DFT-r2SCAN predicts that the (100) surface of GaV3O9 [C2/c] has a H adsorption energy at an anion site of -0.61 eV.

r²SCAN+U gives the (01-12) surface of γ-Fe2SiO4 [Fd-3m] a H adsorption energy at an anion site of 0.56 eV.

r²SCAN+U gives orthorhombic thulium orthochromite (121) a H adsorption energy at an anion site of -0.82 eV.

r²SCAN+U predicts that hollandite-type Ti6BaO12 (110) [I4/m, No. 87] has a H adsorption energy at an anion site of 0.21 eV.

r²SCAN+U predicts that orthorhombic Mo2CaO4 (100) [Pnma, No. 62] has a H adsorption energy at an anion site of -0.37 eV.

DFT-r2SCAN gives the (001) surface of BaV3O8 [P21/m] (on: anion) a H adsorption energy at an anion site of -0.35 eV.

r²SCAN+U predicts that rhombohedral VY3O6 (21-31) [R-3, No. 148] has a H adsorption energy at an anion site of -0.62 eV.

r²SCAN+U with 3 eV on V gives a (120) slab of triclinic tetravanadium heptoxide (V4O7) [P-1, No. 2] (on: anion, u: V 3) a H adsorption energy at an anion site of -1.30 eV.

r²SCAN+U gives spiroffite-type Co2Te3O8 (111) a H adsorption energy at an anion site of 0.71 eV.

DFT-r2SCAN gives the (010) surface of Ca2HfO4 [Pbam] (on: anion) a H adsorption energy at an anion site of 0.98 eV.

r²SCAN+U gives orthorhombic TiGdNaO4 (100) [Pbcm, No. 57] a H adsorption energy at an anion site of 0.92 eV.

r²SCAN+U gives monoclinic MoGaO3 (100) [C2/c, No. 15] a H adsorption energy at an anion site of -0.64 eV.

DFT-r2SCAN gives the (10-1) surface of Ca2ScTaO6 [P21/c] a H adsorption energy at an anion site of 0.55 eV.

r²SCAN+U gives double perovskite TaFeCa2O6 (10-1) a H adsorption energy at an anion site of -1.31 eV.

r²SCAN+U gives O3-lithium chromium oxide (0001) a H adsorption energy at an anion site of 1.48 eV.

DFT-r2SCAN gives pyrochlore Mn2Lu2O7 (211) a H adsorption energy at an anion site of -2.45 eV.

DFT-r2SCAN gives rhombohedral YCa2SbO6 (01-12) [R-3, No. 148] (on: anion) a H adsorption energy at an anion site of -0.50 eV.